DFT results

According to HISS, interstitial O near the monoclinic HfO2(001)/amorphous SiO2 interface (0.3 Å into the monoclinic HfO2 from interface 2, bonded to 2 Si at charge +2, bonded to 2 Si at charge -2) (remark: one site in one model; shallow levels aren't counted; the defect moves or rebonds away from this site; its depth differs with its charge) has a stable charge with the Fermi level at the VBM of monoclinic HfO2 of 2 e and a stable charge with the Fermi level at the CBM of monoclinic HfO2 of -2 e. According to r²SCAN, a Se dopant on an O site in rutile tin dioxide (No. 136) (neutral, Se relaxed off-center) has a distance from Se to Sn (the nearest Sn among the neighbors of Se and of its starting site) of 2.38 Å, a stretching force constant between Se and Sn (the nearest Sn among the neighbors of Se and of its starting site) of 15.3 eV/Å², a distance from Se to Sn (the 2nd to 3rd nearest Sn among the neighbors of Se and of its starting site) of 2.43 Å, a stretching force constant between Se and Sn (the 2nd to 3rd nearest Sn among the neighbors of Se and of its starting site) of 12.7 eV/Å², a distance from Se to O (the nearest O among the neighbors of Se and of its starting site) of 2.88 Å and a stretching force constant between Se and O (the nearest O among the neighbors of Se and of its starting site) of 3.5 eV/Å². At the transition-state theory on RPBE with r2SCAN+rVV10's prefactor level, Si_1 on Au(111) (remark: the same calculation in r2SCAN+rVV10 missed its lab check on barriers; only a scale, as the barrier is under 3 kT) shows a rate per path of hopping in the easiest direction (400 °C) of 3.4e+11 s⁻¹. At the optB88-vdW//rev-vdW-DF2 level, HCOOH* decomposition to HCOO* and H* on the (111) face of rhodium carrying 1.3 acetylacetonate groups per square nanometer (1.57 nm² cell, acac: acetylacetonate) (remark: the same calculation in rev-vdW-DF2 missed its lab check on clean surfaces' barriers; any barrier to entering the layer is left out) shows an energy of the transition state relative to the gas-phase reactant of -0.46 eV.